r2SCAN+rVV10 gives amorphous (B₂O₃)₀.₃₈₄(CaO)₀.₂₉(SiO₂)₀.₂₆₁(Al₂O₃)₀.₀₆₅ (remark: a learned potential made the glass) an ion-clamped dielectric constant of 2.47 and a static permittivity εs of 5.97.